DFT results

- a-InGaZnO4 cooled at a rate of 270 × 10¹² K/s, In atom (with a share of the trapped electrons; neighbours O at 2.16, 2.19 and 2.19 Å; nearest metal In at 2.85 Å; 2.6 Å from the defect) at interstitial H (charge -1; as a hydroxyl; nearest metals Ga at 2.2 Å, In at 2.6 Å, In at 2.6 Å, Zn at 2.9 Å and In at 3.4 Å): HSE06 ΔSCF on r2SCAN geometries (remark: not checked against measurements; a learned potential made the glass; it may ionize in a larger cell; metals trap two of the electrons, and in HSE06 such forms are almost never as stable as charge +1; without the cell's charged background, about 0.2 eV higher per unit of positive charge) In 3d BE shift vs. mean In BE of the defect-free film 0.06 eV
- amorphous form of In2O3, In atom (with a share of the trapped electrons; neighbours O at 2.14, 2.15, 2.17, 2.18 and 2.27 Å; nearest metal In at 3.12 Å; 2.39 Å from the defect) at an O vacancy (charge 0; the missing O was bonded to 3 In; nearest metals In at 1.9 Å, In at 2.4 Å, In at 3.1 Å, In at 3.7 Å and In at 3.8 Å): HSE06 ΔSCF on r2SCAN geometries (remark: not checked against measurements; a learned potential made the glass; the structure isn't a minimum in HSE06; it may ionize in a larger cell; includes a lasting rearrangement of the glass) In 3d BE shift vs. mean In BE of the defect-free film -0.19 eV
- amorphous indium-zinc oxide (5:1 In:Zn), In atom (with a share of the trapped electrons; neighbours O at 2.16, 2.18, 2.18, 2.27 and 2.30 Å; nearest metal In at 3.08 Å; 2.84 Å from the defect) at interstitial H (charge -1; as a hydroxyl; nearest metals In at 2.7 Å, In at 2.8 Å, In at 2.8 Å, In at 2.8 Å and In at 2.9 Å): HSE06 ΔSCF on r2SCAN geometries (remark: not checked against measurements; a learned potential made the glass; metals trap two of the electrons, and in HSE06 such forms are almost never as stable as charge +1; includes a lasting rearrangement of the glass; without the cell's charged background, about 0.2 eV higher per unit of positive charge) In 3d BE shift vs. mean In BE of the defect-free film -0.12 eV
- amorphous 2:1:1 indium-gallium-zinc oxide, In atom (neighbours O at 2.05, 2.07, 2.15, 2.21 and 2.33 Å; nearest metal In at 3.16 Å; 2.75 Å from the defect) at interstitial H (charge +1; as a hydroxyl; nearest metals Ga at 2.5 Å, Zn at 2.6 Å, In at 2.7 Å, Zn at 2.8 Å and In at 3.0 Å): r2SCAN ΔSCF (remark: not checked against measurements; a learned potential made the glass; includes a lasting rearrangement of the glass; without the cell's charged background, about 0.2 eV higher per unit of positive charge) In 3d BE shift vs. mean In BE of the defect-free film 0.35 eV
- amorphous In-Ga-Zn oxide (In:Ga:Zn = 4:2:3), In atom (with a share of the trapped electrons; neighbours O at 2.13, 2.17 and 2.25 Å; nearest metal In at 2.95 Å; 1.88 Å from the defect) at an O vacancy holding one H (charge -1; as H on metal; the missing O was bonded to 3 In and 1 Zn; nearest metals In at 1.9 Å, In at 2.2 Å, In at 2.2 Å, In at 2.4 Å and Zn at 2.9 Å): LAK ΔSCF on r2SCAN geometries (remark: not checked against measurements; a learned potential made the glass; it may ionize in a larger cell; metals trap two of the electrons, and in HSE06 such forms are almost never as stable as charge +1; without the cell's charged background, about 0.2 eV higher per unit of positive charge) In 3d BE shift vs. mean In BE of the defect-free film -0.51 eV
- amorphous 10:1:1 indium-gallium-zinc oxide, In atom (with a share of the trapped electrons; neighbours O at 2.07, 2.08 and 2.20 Å; nearest metal Zn at 3.06 Å; 2.7 Å from the defect) at interstitial H (charge -1; as a hydroxyl; nearest metals In at 2.6 Å, In at 2.6 Å, In at 2.6 Å, In at 2.7 Å and In at 3.4 Å): HSE06 ΔSCF on r2SCAN geometries (remark: not checked against measurements; a learned potential made the glass; it may ionize in a larger cell; metals trap two of the electrons, and in HSE06 such forms are almost never as stable as charge +1; without the cell's charged background, about 0.2 eV higher per unit of positive charge) In 3d BE shift vs. mean In BE of the defect-free film -0.90 eV
- amorphous In-Ga-Zn oxide (In:Ga:Zn = 4:1:1), In atom (neighbours O at 2.10, 2.15, 2.25, 2.28 and 2.29 Å; H at 2.09 Å; nearest metal Zn at 3.14 Å; 2.09 Å from the defect) at an O vacancy holding two H (charge 0; as two H on metals; the missing O was bonded to 3 In and 1 Ga; nearest metals In at 2.2 Å, In at 2.2 Å, In at 2.2 Å, Ga at 2.3 Å and In at 3.1 Å): LAK ΔSCF on r2SCAN geometries (remark: not checked against measurements; a learned potential made the glass) In 3d BE shift vs. mean In BE of the defect-free film 0.23 eV
- amorphous 1:1:4 indium-gallium-zinc oxide, random atom, in the absence of defects: HSE06 ΔSCF on r2SCAN geometries (remark: not checked against measurements; a learned potential made the glass) shift in In 3d core-electron binding energy (ΔCEBE) from the In average of the film without defects, maximum of 8 sites 0.36 eV, 1σ width of the In 3d core-level shift (CLS) distribution for 8 sites 0.25 eV, O 1s ⟨ΔE_b⟩ over 32 sites (zero at the mean O binding energy of the film without defects) -0.03 eV, O 1s chemical shift with respect to the average O 1s binding energy in the defect-free film, lowest of 32 sites -0.67 eV, shift in O 1s core-electron binding energy (ΔCEBE) from the O average of the film without defects, maximum of 32 sites 0.86 eV, 1σ width of the O 1s core-level shift (CLS) distribution for 32 sites 0.37 eV
- amorphous 5:1:6 indium-gallium-zinc oxide, In atom (neighbours O at 2.09, 2.18, 2.24, 2.26 and 2.33 Å; H at 1.87 Å; nearest metal In at 3.06 Å; 1.87 Å from the defect) at an O vacancy holding two H (charge 0; as two H on metals; the missing O was bonded to 3 In; nearest metals In at 2.0 Å, In at 2.4 Å, In at 2.5 Å, In at 2.6 Å and In at 3.1 Å): HSE06 ΔSCF on r2SCAN geometries (remark: not checked against measurements; a learned potential made the glass; includes a lasting rearrangement of the glass) In 3d BE shift vs. mean In BE of the defect-free film 0.06 eV